Computed values

Crystal	Space group	Functional	Mean atomic volume [Å^3/atom]
monoclinic HfZr2Se2Te4	Cm	rVV10	29.8